Calculated properties

Q: What does hybrid DFT (HSE06) give for a neutral gallium vacancy in La2Ir3Ga [R-3m] (24-atom simulation cell)?
A: The electronic density of states near the Fermi level (within about 0.4 eV) is 0.434 states/eV per atom.

Task: estimate the DFT (PBEsol) result for ordered AgCd1.5Hg0.5AlS4 [Pm].
Answer: electron effective mass m* 0.15 m0

Q: What does DFT (r2SCAN) give for Be substituting for Pd in TaPd [P4/nmm] (1 in 16)?
A: The electronic density of states near the Fermi level (within about 0.4 eV) is 0.594 states/eV per atom.

Q: What does hybrid DFT (HSE06) give for a tantalum atom occupying a hafnium lattice site (site 2 of 2) in Hf4ZnGeC2 [P-6m2] (sublattice concentration 1/16)?
A: The electronic density of states near the Fermi level (within about 0.4 eV) is 0.284 states/eV per atom.

Q: What does hybrid DFT (HSE06) give for an iodine atom occupying a tellurium lattice site (next to 3 Pb and 3 Sn) in Pb3SnTe4 [R-3m] (sublattice concentration 1/16) (remark: doubtful: it includes the strain energy of another functional's geometry)?
A: The energy of substitution is 0.6 eV.

Task: estimate the DFT (PBEsol) result for Au3Cu2Zn3 [P-62m].
Answer: calculated band-gap energy 0.0 eV

Task: estimate the hybrid DFT (HSE06) result for a (100) slab of RbLiWO4 [I-4] (8.6 Å thick film).
Answer: average nearest-neighbor distance ⟨dNN⟩ 1.933 Å, film thickness (nucleus to nucleus) 8.267 Å and shortest interatomic distance 1.745 Å

Task: estimate the PET-MAD-S 1.6 (machine-learned potential) result for a silicon atom occupying an antimony lattice site (site 5 of 5) in ordered In0.25Al0.75As0.375Sb0.625 [R3m] (sublattice concentration 1/15).
Answer: energy of substitution 1.0 eV

Q: What does HISS give for a sheet of Sn4GeS4Se6 [Cm] (1 layer)?
A: The calculated Eg^dir is 1.570 eV and the harmonic mean of the directional hole effective masses is 0.335 m0.

Q: What does vdW-DF-C09 give for a (100) slab of Co2PdSi2 [P4/mbm] (13.2 Å thick film)?
A: The WF is 4.8 eV.

Task: estimate the SCAN+rVV10 result for a neutral H vacancy in Ca2AsH [Cmcm] (32-atom cell, from the pure elements) (remark: doubtful: it includes the strain energy of another functional's geometry).
Answer: defect formation energy 1.4 eV

Task: estimate the DFT (LDA) result for a mercury atom occupying a gold lattice site in Au3Ag3Al2 [P-62m] (sublattice concentration 1/9) (remark: doubtful: it includes the strain energy of another functional's geometry).
Answer: energy of substitution 0.9 eV

Q: What does DFT (r2SCAN) give for the (100) surface of Mg2Cd3S3Se2 [Imm2] (4.2 Å film)?
A: The electron affinity χ is 3.4 eV.

Q: What does vdW-DF2 give for a (11-20) slab of LaAuO [R-3m] (6.1 Å thick film) (remark: doubtful: it includes the strain energy of another functional's geometry)?
A: The surface energy is 0.8 J/m^2.

Task: estimate the DFT (r2SCAN) result for the (110) surface of MnFe2CoNi2 [P4/mmm] (3.4 Å film).
Answer: WF 4.7 eV

Task: estimate the hybrid DFT (HSE06) result for a neutral titanium vacancy (site 2 of 3) in Ti3TaWC5 [R3m] (40-atom simulation cell).
Answer: electronic density of states near the Fermi level (within about 0.4 eV) 0.206 states/eV per atom

Task: estimate the DFT (r2SCAN) result for ordered Sn0.75Ge0.25S1.5Se0.25Te0.25 [Cm].
Answer: Sn4S6SeTe–Ge4S6SeTe mixing energy (R3m endmembers as reference) 8.098 meV per atom

Task: estimate the DFT (r2SCAN) result for the (001) surface of YNi2Zn [Pmma] (19.6 Å film).
Answer: average nearest-neighbor distance ⟨dNN⟩ 2.493 Å, film thickness (nucleus to nucleus) 17.42 Å and shortest interatomic distance 2.408 Å

Q: What does hybrid DFT (HSE06) give for the (11-20) surface of MgBeZnTe3 [P3m1] (10.6 Å film)?
A: The surface energy is 0.3 J/m^2.

Task: estimate the DFT (r2SCAN) result for a (110) slab of Rb3CoH6 [Fm-3m] (11.9 Å thick film).
Answer: electron affinity χ 1.1 eV

Task: estimate the BEEF-vdW result for a zinc atom occupying a tin lattice site in Y5Sn3 [P63/mcm] (sublattice concentration 1/12) (remark: doubtful: it includes the strain energy of another functional's geometry).
Answer: energy of substitution 1.6 eV

Q: What does hybrid DFT (HSE06) give for a (010) slab of MgCd2S3 [Cmc21] (7.1 Å thick film)?
A: The E_vac − E_VBM is 6.8 eV.

Task: estimate the DFT (PBEsol) result for a nickel atom occupying a lithium lattice site in CsLi2BiBr6 [R-3] (sublattice concentration 1/6).
Answer: total magnetic moment per cell 1 μ_B and max. atomic spin moment ms 0.941 μ_B

Q: What does mBEEF give for a gallium atom occupying a silicon lattice site in Ti2CSi MAX phase (12.5% Ga-doped)?
A: The electronic density of states near the Fermi level (within about 0.4 eV) is 0.365 states/eV per atom.